DFT results

YGe3N5 in P2_1/c, No. 14 was studied in DFT-r2SCAN, where its theoretical band-gap energy equals 2.86 eV.
perovskite CaFeO3 in Pnma, No. 62 was studied in DFT-HSE06, where its theoretical band-gap energy equals 0.31 eV.
Within DFT-r2SCAN, In2RuO6 in P21212 is found to have a theoretical band-gap energy of 0.00 eV.
Fe2SnGe in P4/nmm, No. 129 was studied in DFT-r2SCAN, where its theoretical band-gap energy equals 0.00 eV.
ZrB3 in P63/mmc was studied in DFT-r2SCAN, where its theoretical band-gap energy equals 0.00 eV.
K3Mg3Co5Ir4O24 in P312, No. 149 was studied in DFT-HSE06, where its theoretical band-gap energy equals 1.25 eV.
HfZnSi2 in P4_2/mmc, No. 131 was studied in DFT-r2SCAN, where its theoretical band-gap energy equals 0.00 eV.
Co2Pd5PbSeS in I4mm, No. 107 was studied in DFT-r2SCAN, where its theoretical band-gap energy equals 0.00 eV.
In2HfTi2Mo4S14 in P2_1, No. 4 was studied in DFT-r2SCAN, where its theoretical band-gap energy equals 0.00 eV.
Within DFT-HSE06, Zn2InAlSeS4 in R3m, No. 160 is found to have a theoretical band-gap energy of 1.98 eV.
Sc4Ge4NO2F27 in Pm was studied in r2SCAN+rVV10, where its theoretical band-gap energy equals 1.09 eV.
Within r2SCAN+rVV10, Ta2CO7 in P-1 is found to have a theoretical band-gap energy of 2.99 eV.
Within DFT-HSE06, TbH3 in Pm-3n (remark: 4f levels left out) is found to have a theoretical band-gap energy of 0.35 eV.
Within DFT-r2SCAN, CePtAl in Imm2 is found to have a theoretical band-gap energy of 0.00 eV.
Within r2SCAN+rVV10, Mo3CoP4 in Pm, No. 6 is found to have a theoretical band-gap energy of 0.00 eV.
Within DFT-r2SCAN, Ca4MgPtSi2 in I4/mcm is found to have a theoretical band-gap energy of 0.00 eV.
Within DFT-HSE06, Cs3TlSc2Te6 in C2/c, No. 15 is found to have a theoretical band-gap energy of 1.77 eV.
Measurements on YPO4 (I41/amd) find a band gap of 8.1 eV. YPO4 in Cmcm, No. 63 was studied in DD-r2SCANH with spin-orbit coupling, where its theoretical band-gap energy equals 8.52 eV.
Mn2GaSi in P21 was studied in DFT-r2SCAN, where its theoretical band-gap energy equals 0.00 eV.
Pd3Ge2O5 in P321, No. 150 was studied in DFT-r2SCAN, where its theoretical band-gap energy equals 0.00 eV.
AgCuCdGeSe4 in I-4, No. 82 was studied in r2SCAN+rVV10, where its theoretical band-gap energy equals 0.13 eV.
BiRu2O5 in P21 was studied in r2SCAN+rVV10, where its theoretical band-gap energy equals 0.00 eV.
Within DFT-r2SCAN, BaPdAl2O5 in C222_1, No. 20 is found to have a theoretical band-gap energy of 1.61 eV.
Cs2KCr3H12 in R-3m, No. 166 was studied in DFT-HSE06, where its theoretical band-gap energy equals 3.33 eV.